formula & case & theory & remark & result \\
\hline
IrCp(CO)2/CH$_{3}$CH$_{2}$OH thermal ALD process for Ir on Ir(111) & doses: 10 Pa for 2 s then 100 Pa for 10 s, with 5 s purges & a mean-field microkinetic model on RPBE//rev-vdW-DF2 (worse than guessing on published processes) & this model missed its lab check; the precursor already loosens a ligand as it lands; the model has no sink for the precursor's carbon, so any that stays limits growth; no growth of Ir; that may be false, as this functional puts deposition too far uphill & net number of Ir atoms deposited per unit area per cycle at 100 °C 0.00 atoms/nm² \\
thermal ALD of IrSi on Si-terminated IrSi(011) (axes b < a < c) from IrCl3, then Si2H6 & doses: 10 Pa for 2 s then 100 Pa for 10 s, with 5 s purges & a mean-field microkinetic model on r²SCAN+rVV10//rev-vdW-DF2 (worse than guessing on published processes) & this model missed its lab check; growth from the precursor alone may be false; some by-products' volatility is assumed; saturation is unsure, as dense layers rebuild the surface; self-limited growth, off the film's composition & net number of Ir atoms deposited per unit area per cycle at 100 °C 7.3 atoms/nm²; net number of Si atoms deposited per unit area per cycle at 100 °C 1.2 atoms/nm² \\